DFT results

MS2 run on GeSb2Se4, sheet, parallel-stacked bilayer with Se directly above non-interfacial Se finished: mean density of states in a window of roughly ±0.2 eV centred on E_F = 0.111 states/eV per atom